compound & symmetry & method & result \\
\hline
La2Sn & Pnma & DFT (r2SCAN) & V/N 33 Å^3/atom \\
Pb4TeBr6 & Cm & r²SCAN+rVV10 & electric field gradient V_zz at Te 9.15 ×10²¹ V/m²; electric field gradient asymmetry η at the tellurium nucleus 0.46 \\
Ge3In6La7Rh5 & P-6 & DFT (r2SCAN) & V/N 24 Å^3/atom \\
ScTe8Zr4 & R-3m & r²SCAN+rVV10 & ⟨V_Bader⟩(Sc) 11.8 Å3; ⟨V_Bader⟩(Zr) 15.5 Å3; ⟨V_Bader⟩(Te) 38.3 Å3 \\
BaGdAuSe3 & Cmcm & r²SCAN+rVV10 & energy above the convex hull 3 meV/atom; atomisation energy per atom 4.82 eV atom⁻¹; crystallographic density D_x 7.56 g/cm3; formation energy with SOC -1.740 eV atom⁻¹ \\
Ge2La6STe3 & C2/m & r²SCAN+rVV10 & avg. Bader charge (La) 1.56 e; avg. Bader charge (Ge) -1.91 e; avg. Bader charge (Te) -1.34 e; avg. Bader charge (S) -1.52 e \\
NiSeO2 & C2 & hybrid DFT (HSE06) & calculated smallest direct band-gap energy E_g,dir 2.42 eV \\
Ga7Sn & Fm-3m & DFT (r2SCAN) & per-atom electron population of the occupied Ga(4s) states 1.3; barycentre of the filled part of the Ga 4s band referenced to the Fermi energy -5.01 eV; per-atom electron population of the occupied Ga(4p) states 1.7; barycentre of the filled part of the Ga 4p band referenced to the Fermi energy -4.34 eV; per-atom electron population of the occupied Sn(5s) states 1.4; barycentre of the filled part of the Sn 5s band referenced to the Fermi energy -6.57 eV \\